DFT results

| Crystal | Functional | Remark | Result |
|---|---|---|---|
| Te₄₇Se₃₀Sb₂₃ glass | r²SCAN+rVV10 | a learned potential made the glass | mass density (ρ) 5.586 g cm⁻³; Young's modulus E 19.6 GPa; mean coordination 2.44; average distance between bonded atoms 2.755 Å; formation energy per atom -0.0251 eV/atom |
| Se₉₁As₉ glass | r²SCAN with HSE06's shift | a learned potential made the glass; this method failed a lab check: Tauc gap, between like materials | computed Tauc bandgap Eg 1.56 eV |
| Hf₀.₄₇Al₀.₄La₀.₁₃OxNy glass (N/(N+O) = 0.27) | r²SCAN+rVV10 | a learned potential made the glass | mass density (ρ) 6.975 g cm⁻³; Young's modulus E 140 GPa; ⟨CN_cation⟩ 5.39; average distance between bonded atoms 2.091 Å; formation energy per atom -2.96 eV/atom |
| GeO₂-TiO₂-Nb₂O₅-TeO₂ glass (37.1 mol% TeO₂, 22.7 mol% TiO₂ and 3.1 mol% Nb₂O₅, balance GeO₂) | DFT (r2SCAN) | a learned potential made the glass | static relative permittivity 18.4 |
| Hf₀.₅₄Mg₀.₃₈Sr₀.₀₈OxNy glass (N/(N+O) = 0.06) | r²SCAN with HSE06's shift | a learned potential made the glass | computed Tauc bandgap Eg 4.54 eV; refractive index at 633 nm 1.979 |
| ZrO₂-Al₂O₃-TiO₂ glass (22.7 mol% Al₂O₃ and 6.1 mol% TiO₂, balance ZrO₂) | r²SCAN+rVV10 | a learned potential made the glass | mass density (ρ) 4.696 g cm⁻³; Young's modulus E 139 GPa; ⟨CN_cation⟩ 5.76; average distance between bonded atoms 2.025 Å; formation energy per atom -3.48 eV/atom |
| amorphous Hf38La27Si22Ta13 oxide | r²SCAN+rVV10 | a learned potential made the glass | mass density (ρ) 6.755 g cm⁻³; Young's modulus E 94.6 GPa; ⟨CN_cation⟩ 5.97; average distance between bonded atoms 2.153 Å; formation energy per atom -3.49 eV/atom |
| amorphous Ge52Zr30Hf18 oxide | DFT (r2SCAN) | a learned potential made the glass | static relative permittivity 13.7 |